We ran MS1 on orthorhombic C2Cl4N3P (Cmcm) (+0.75% biaxial strain in the (010) plane) and found that its theoretical E_g is 4.15 eV.
We ran HSE06+D3 on monoclinic C2N4O4S3 (C2/c) (-3% biaxial strain in the (001) plane, other dimensions held) and found that its theoretical E_g is 2.69 eV.